DFT results

We ran r²SCAN+rVV10 on ordered Mg0.5Hg0.5Se in Pmn21, No. 31 and found that its volume is 27 Å³ per atom.
When Bi2Cu(SeO3)4 in P21/c is calculated with r2SCAN meta-GGA, the volume is 15 Å³ per atom.